monoclinic Ti6AlIn2N3 in C2/m, #12 by SevenNet-0 (machine-learned potential) → bulk modulus 143 GPa
rhombohedral Mg2YNbO6 in R3, #146 by GGA-PBEsol → bulk modulus 142 GPa